Simulation summary

trigonal Br9Cs3Sn2 [P3m1] by r2SCAN+rVV10 → E_form -1.42 eV/atom